Calculated properties

Crystal, Symmetry, Case, Method, Remark, Result
triclinic SnHfSiGeO₇, #1, -, MACE-MPA-0 (machine-learned potential), -, heat of formation -2.55 eV per atom
defect chalcopyrite ZnGa₂Se₄, -, -, PBEsol, -, heat of formation -0.62 eV per atom
tetragonal AgPt, #129, superlattice period 4 + 4, r2SCAN, -, density of states N(E) averaged over approximately EF ± 0.4 eV 0.759 states/eV per atom
orthorhombic Nb₃Cu, #65, at the lattice parameters of Nb₃Pd, r2SCAN, -, average distance from each atom to its closest neighbor 2.742 Å; average of the 14 shortest interatomic distances from the Cu site 2.938 Å
AuNCO, Cmcm, -, r2SCAN+D4, -, average electron effective mass 0.79 m₀
orthorhombic Ga₃AlP₂Sb₂, #25, -, r2SCAN+rVV10, -, directionally averaged hole effective mass (harmonic mean) 0.166 m₀
monoclinic Li₄HfPtO₆, #5, -, HSE06, -, atomic volume 9.5 Å³ per atom
hexagonal SrPt₂Cd₃, #191, -, HSE06, -, heat of formation -0.54 eV per atom
orthorhombic Mg₃ZrTi₂Pd₆, #71, -, PET-OMAD-S (machine-learned potential), without LO-TO splitting, top zone-centre optical mode 300 cm⁻¹
tetragonal Rh₅Zn, #123, "(001) biaxial strain, ε = +0.8%", mBEEF, -, calculated band gap 0.00 eV
hexagonal VHfS₄, #187, -, r2SCAN+D3(BJ), -, min. optical phonon freq. at Γ (imag. as negative) 25.27 cm⁻¹
tetragonal SrCu₂Te₂, #139, -2.4% [100] uniaxial strain, PBEsol, doubtful: the gap is so narrow that the bands may be crossed or inverted, calculated band gap 0.06 eV
orthorhombic InS, #58, "(001) biaxial strain, ε = +1%", vdW-DF2, -, strain-induced change in total energy 0.978 meV atom⁻¹; average in-plane stress (tensile positive) 0.617 GPa
tetragonal Zr₃Rh₂Cu, #123, -, r2SCAN, -, calculated band gap 0.00 eV
rhombohedral Sr₂CuO₂I, #166, -, PBEsol, without LO-TO splitting, top zone-centre optical mode 642 cm⁻¹
orthorhombic CdMg₂SeTe₂, #21, -, HSE06, doubtful: the cell is unstable against strain in DFT, modulus of rigidity (Hill average) 16.01 GPa; polycrystalline Young's modulus (Hill) 43.12 GPa; ν_VRH 0.347; polycrystalline P-wave velocity 3.744 km/s; aggregate shear-wave velocity VS 1.813 km/s; Debye temperature from elastic wave velocities 199.4 K
orthorhombic Ni₂PdS₄, #65, pressure: 12 GPa, HSE06, -, min. optical phonon freq. at Γ (imag. as negative) -70.03 cm⁻¹
GaAl6P4As3, R3m, -, LDA, -, calculated band gap 1.25 eV
trigonal Mg₃SnS₂Te₂, #156, pressure: 6 GPa, r2SCAN+SOC, -, atomic volume 26.4 Å³ per atom
Mg5Li, P-62m, -, PBEsol, -, atomic volume 21.9 Å³ per atom
MgZnZr2Rh2, Imma, -, vdW-DF3-opt1, -, heat of formation -0.53 eV per atom
SbAs3O4F4, P1, -, rVV10, without LO-TO splitting, top zone-centre optical mode 714 cm⁻¹
orthorhombic Cd₂ZnTe₃, #36, -, r2SCAN+rVV10, -, calculated band gap 1.27 eV
trigonal Ga₅AlN₆, #156, -, DD-r2SCANH, -, calculated band gap 4.05 eV